According to LAK on r2SCAN geometries, an O atom (bonded to 4 Zn; 2.97 Å from the defect) at an O vacancy holding one H (charge +1; as H on metal; the missing O was bonded to 1 In, 1 Ga and 1 Zn; nearest metals Ga at 2.0 Å, Zn at 2.0 Å, In at 2.5 Å, Zn at 3.2 Å and In at 3.4 Å) in amorphous InGaZnO4 (remark: such values missed their lab check; a learned potential made the glass) has a NQCC C_Q for ¹⁷O of 1.78 MHz.

According to LAK on r2SCAN geometries, an O atom (bonded to 4 In at 2.14 to 2.60 Å) in amorphous In-Zn-O with In:Zn = 1:1 (defect-free quenched configuration #1) (remark: such values missed their lab check; a learned potential made the glass) has a NQCC C_Q for ¹⁷O of -2.35 MHz.

At the LAK on r2SCAN geometries level, an O atom (bonded to 1 In, 1 Ga and 1 Zn at 1.82 to 2.13 Å) in amorphous In-Ga-Zn oxide (In:Ga:Zn = 3:2:1) (defect-free, quenched sample 2) (remark: such values missed their lab check; a learned potential made the glass) shows a NQCC C_Q for ¹⁷O of 4.82 MHz.

At the r2SCAN meta-GGA level, an O atom (bonded to 2 In and 1 Ga; 3.47 Å from the defect) at interstitial H (charge +1; as a hydroxyl; nearest metals Ga at 2.3 Å, Ga at 2.5 Å, In at 2.7 Å, In at 3.1 Å and In at 3.3 Å) in amorphous In-Ga-O with In:Ga = 2:1 (remark: such values missed their lab check; a learned potential made the glass; includes a lasting rearrangement of the glass) shows a NQCC C_Q for ¹⁷O of 5.44 MHz and an asymmetry ηQ of the quadrupole coupling tensor of 0.24.

According to HSE06 on r2SCAN geometries, an O atom (bonded to 1 Ga and 3 Zn; 3.68 Å from the defect) at an O vacancy (charge 0; the missing O was bonded to 1 Ga and 2 Zn; nearest metals Zn at 1.6 Å, Ga at 1.6 Å, Zn at 2.2 Å, Zn at 2.6 Å and Ga at 3.3 Å) in amorphous In-Ga-Zn oxide (In:Ga:Zn = 1:3:6) (remark: such values missed their lab check; a learned potential made the glass; the sign means little, as η is near 1) has a NQCC C_Q for ¹⁷O of 1.84 MHz.

At the r2SCAN meta-GGA level, an O atom (bonded to 1 In and 2 Ga; 3.72 Å from the defect) at an O vacancy holding two H (charge 0; as two H on metals; the missing O was bonded to 2 In and 1 Ga; nearest metals Ga at 1.9 Å, In at 2.1 Å, In at 2.2 Å, Ga at 3.6 Å and In at 3.7 Å) in amorphous In-Ga-O with In:Ga = 1:1 (remark: such values missed their lab check; a learned potential made the glass) shows a NQCC C_Q for ¹⁷O of 7.04 MHz and an asymmetry ηQ of the quadrupole coupling tensor of 0.38.

At the r2SCAN with semicore states level, an O atom (bonded to 4 In at 2.14 to 2.20 Å) in amorphous phase of In-Ga-Zn-O with 3:1:1 cation stoichiometry (defect-free quenched configuration #1) (remark: such values missed their lab check; a learned potential made the glass) shows a NQCC C_Q for ¹⁷O of -2.40 MHz.

According to r2SCAN meta-GGA, an O atom (bonded to 4 Zn; 2.99 Å from the defect) at an O vacancy holding one H (charge -1; as H on metal; the missing O was bonded to 1 Ga and 2 Zn; nearest metals Zn at 1.8 Å, Zn at 2.1 Å, Zn at 2.7 Å, Zn at 2.7 Å and Ga at 2.9 Å) in amorphous Ga-Zn-O with Ga:Zn = 1:5 (remark: such values missed their lab check; a learned potential made the glass; metals trap two of the electrons, and in HSE06 such forms are almost never as stable as charge +1) has a NQCC C_Q for ¹⁷O of -1.59 MHz and an asymmetry ηQ of the quadrupole coupling tensor of 0.78.

According to LAK on r2SCAN geometries, an O atom (bonded to 4 In; 3.04 Å from the defect) at interstitial H (charge +1; as a hydroxyl; nearest metals Ga at 2.5 Å, Ga at 2.5 Å, In at 2.6 Å, Ga at 2.7 Å and In at 3.1 Å) in amorphous phase of In-Ga-Zn-O with 2:2:1 cation stoichiometry (remark: such values missed their lab check; a learned potential made the glass) has a NQCC C_Q for ¹⁷O of -1.76 MHz.

According to HSE06 on r2SCAN geometries, an O atom (bonded to 2 In and 1 Zn; 2.91 Å from the defect) at an O vacancy holding two H (charge +2; as one H on metal and a hydroxyl; the missing O was bonded to 1 In, 1 Ga and 2 Zn; nearest metals Ga at 1.8 Å, Zn at 2.1 Å, In at 2.5 Å, Zn at 2.9 Å and Zn at 3.5 Å) in amorphous phase of In-Ga-Zn-O with 4:2:3 cation stoichiometry (remark: such values missed their lab check; a learned potential made the glass) has a NQCC C_Q for ¹⁷O of 4.98 MHz.

At the LAK on r2SCAN geometries level, an O atom (bonded to 2 Ga and 1 Zn; to 2 Ga and 2 Zn without the defect; 2.78 Å from the defect) at an O vacancy holding two H (charge +2; as one H on metal and a hydroxyl; the missing O was bonded to 1 Ga and 3 Zn; nearest metals Ga at 1.7 Å, Zn at 2.1 Å, Zn at 2.2 Å, Zn at 2.7 Å and Ga at 3.0 Å) in amorphous phase of In-Ga-Zn-O with 1:3:2 cation stoichiometry (remark: such values missed their lab check; a learned potential made the glass; includes a lasting rearrangement of the glass) shows a NQCC C_Q for ¹⁷O of 4.93 MHz.

At the HSE06 on r2SCAN geometries level, an O atom (bonded to 1 In and 2 Ga at 1.85 to 2.10 Å) (the higher in coupling of 2 such) in amorphous In-Ga-Zn oxide (In:Ga:Zn = 1:2:1) (defect-free, quenched sample 2) (remark: such values missed their lab check; a learned potential made the glass) shows a NQCC C_Q for ¹⁷O of 5.41 MHz.

At the HSE06 on r2SCAN geometries level, an O atom (bonded to 3 In and 1 Ga at 1.92 to 2.32 Å) in amorphous In-Ga-Zn oxide (In:Ga:Zn = 2:1:1) (defect-free, quenched sample 2) (remark: such values missed their lab check; a learned potential made the glass) shows a NQCC C_Q for ¹⁷O of -2.46 MHz.

At the LAK on r2SCAN geometries level, an O atom (bonded to 3 Ga; 2.97 Å from the defect) at an O vacancy holding one H (charge -1; as H on metal; the missing O was bonded to 3 Ga; nearest metals Ga at 1.5 Å, Ga at 1.7 Å, Ga at 2.2 Å, Ga at 2.9 Å and Ga at 3.4 Å) in non-crystalline Ga2O3 (remark: such values missed their lab check; a learned potential made the glass; metals trap two of the electrons, and in HSE06 such forms are almost never as stable as charge +1; includes a lasting rearrangement of the glass) shows a NQCC C_Q for ¹⁷O of 4.54 MHz.

According to HSE06 on r2SCAN geometries, an O atom (bonded to 2 In, 1 Ga and 1 Zn; 2.66 Å from the defect) at interstitial H (charge +1; as a hydroxyl; nearest metals Ga at 2.4 Å, In at 2.6 Å, In at 2.6 Å, Zn at 2.7 Å and In at 2.8 Å) in amorphous phase of In-Ga-Zn-O with 3:1:2 cation stoichiometry (remark: such values missed their lab check; a learned potential made the glass) has a NQCC C_Q for ¹⁷O of -2.42 MHz.

According to r2SCAN meta-GGA, an O atom (bonded to 1 Ga and 2 Zn; 3.32 Å from the defect) at an O vacancy (charge +2; the missing O was bonded to 1 Ga and 2 Zn; nearest metals Zn at 2.4 Å, Zn at 2.5 Å, Ga at 3.0 Å, Zn at 3.6 Å and Zn at 3.6 Å) in amorphous phase of In-Ga-Zn-O with 1:1:2 cation stoichiometry (remark: such values missed their lab check; a learned potential made the glass) has a NQCC C_Q for ¹⁷O of 5.72 MHz and an asymmetry ηQ of the quadrupole coupling tensor of 0.39.